DFT results

When a (001)-oriented surface of lanthanum iridium boride LaIr4B4 in P4_2/n (5.9 Å slab) is calculated with rev-vdW-DF2 (remark: doubtful: it includes the strain energy of another functional's geometry), the surface energy σ is 2.35 J/m².
We ran r2SCAN+D4 on the neutral O vacancy (VO) (site 3 of 3) in lanthanum copper oxide LaCuO3 in P2_1/c (vs. pure elements, 40 atoms/cell) and found that its energy of formation is 1.64 eV.
We ran HSE12s on P replacing Ge (PGe) (site 1 of 11) in tin germanide SnGe11 in Pm (1 of 44 replaced) (remark: doubtful) and found that its average DOS within approximately ±0.4 eV of the Fermi level is 0.107 states/eV per atom.
When As replacing S (AsS) (6-fold site) in radium chromium sulfide RaCrS2 in P4/nmm (1 of 16 replaced) is calculated with HSE, the net spin magnetization integrated over the cell is 31 Bohr magnetons and the largest on-site spin moment is 3.444 Bohr magnetons.